At the rev-vdW-DF2 level, the reaction CHC(C)O* → CC(C)O* + H* on Mo(111) (remark: this method missed its lab check) shows a barrier height from the adsorbed reactant to the transition state of 1.23 eV.